ZnTe (space group F-43m), 30° Shockley partial, Burgers vector 1/6⟨112⟩, line along ⟨110⟩, glide plane (111), lowest core structure found, dipole array with cores 21 Å apart
functional: r2SCAN
remark: not checked against measurements
shortest Zn-Te bond (at the Zn core): 2.56 Å
longest Zn-Te bond (at the Zn core): 2.72 Å